Computed values

## InGaZnO4 (amorphous, quench rate = 3 K/ps), H atom (neighbours In at 1.76 Å (which has 5 O), Zn at 2.22 Å (5 O); nearest O at 2.57 and 2.79 Å) at an O vacancy holding two H (charge 0; as two H on metals; the missing O was bonded to 2 In and 2 Zn; nearest metals In at 2.0 Å, Zn at 2.0 Å, Zn at 2.2 Å, In at 2.7 Å and Ga at 3.3 Å)
HSE06 on r2SCAN geometries results
remark: such values missed their lab check, which had only other elements; a learned potential made the glass
quadrupolar coupling C_Q(²H): 0.059 MHz
electric-field-gradient (EFG) asymmetry η: 0.15

## amorphous indium-zinc oxide (1:3 In:Zn), H atom (neighbours In at 1.73 Å (which has 3 O); nearest O at 2.89 and 2.91 Å) at an O vacancy holding one H (charge -1; as H on metal; the missing O was bonded to 3 In and 1 Zn; nearest metals Zn at 1.8 Å, In at 1.9 Å, Zn at 2.0 Å, In at 2.8 Å and In at 3.7 Å)
HSE06 on r2SCAN geometries results
remark: such values missed their lab check, which had only other elements; a learned potential made the glass; it may ionize in a larger cell; metals trap two of the electrons, and in HSE06 such forms are almost never as stable as charge +1; includes a lasting rearrangement of the glass
quadrupolar coupling C_Q(²H): 0.062 MHz
electric-field-gradient (EFG) asymmetry η: 0.10